First-principles data

A Fe_{i} center in alpha-aluminium oxide (space group R-3c, no. 167) (each chemical potential set to the energy per atom of the pure element) was studied in HSE06 (remark: a lower state may be missing; a hybrid suits this metal reservoir poorly; not checked against measurements), where its formation energy in the 0 charge state with the Fermi level at the valence band maximum equals 8.32 eV and its formation energy in the -2 charge state with the Fermi level at the valence band maximum equals 23.51 eV.

the gas-phase ion-pair formation e⁻ + AlF3(OMe2) → AlF3⁻ + Me2O⁺ + e⁻ was studied in CCSD(T)//ωB97X-D3(BJ) (remark: not checked against measurements), where its thermochemical reaction threshold ΔE(0 K) equals 10.54 eV.

Within r2SCAN + T-matrix and Boltzmann transport, a Ni_{i} center in 4H-silicon carbide (4H structure with 1e20 cm⁻³ charge-neutral defects, mean over crystal directions) (remark: this method missed its lab check) is found to have a phonon thermal conductivity at 300 K including only the defect's force-constant perturbation and not its mass of 309 W/(m·K).

Within r2SCAN+rVV10, a shorted capacitor of wurtzite Ga0.67Sc0.33N (0001) between Al(111) electrodes (8 cation planes thick, ordered alloy with zigzag chains of the rarer cation, fcc Al strained to fit the film, single domain) (remark: not checked against measurements) is found to have a lower principal value of the electrode's lattice-mismatch strain when fitted to the film (positive if stretched) of 1.6 % and a maximum principal strain of the electrode matched to the film (tensile positive) of 1.6 %.

the elementary step Al(CH3)ClF* + * → Al(CH3)F* + Cl* on Al3Ti(110) with Al termination was studied in optB88-vdW//rev-vdW-DF2 (remark: this method puts whole depositions too far uphill), where its reaction energy with each species adsorbed separately equals 0.26 eV.

the gas-phase dissociation SnCl2(SMe2) → SnCl2 + Me2S was studied in ωB97M-V//ωB97X-D3(BJ) (remark: not checked against measurements), where its bond dissociation energy D_0 equals 0.84 eV.

HfO2:Yb (Pca2₁, 6.25% cation-site substitution, 1.56% of O sites vacant for charge balance) (zero external stress, random alloy modelled by one Hf30Yb2O63 SQS) was studied in r2SCAN+rVV10 (remark: not checked against measurements), where its polycrystalline bulk modulus in the Hill approximation equals 223 GPa and its Hill-averaged shear modulus equals 112 GPa.

An In atom (neighbours O at 2.08, 2.10, 2.11, 2.13 and 2.32 Å; nearest metal Ga at 3.14 Å; 3.81 Å from the defect) at an O vacancy (charge +1; the missing O was bonded to 1 In, 1 Ga and 2 Zn; nearest metals Ga at 1.6 Å, In at 2.1 Å, Zn at 2.5 Å, Zn at 2.5 Å and Zn at 3.7 Å) in amorphous InGaZnO4 quenched at 3 K/ps was studied in HSE06 on r2SCAN geometries (remark: a learned potential made the glass; this form is never the stable one in HSE06), where its s contribution to the local spin moment in the PAW sphere equals 0.004 electrons, its on-site p spin magnetisation within the PAW radius equals 0.001 electrons and its d spin density integrated over the atom's PAW sphere equals 0.000 electrons.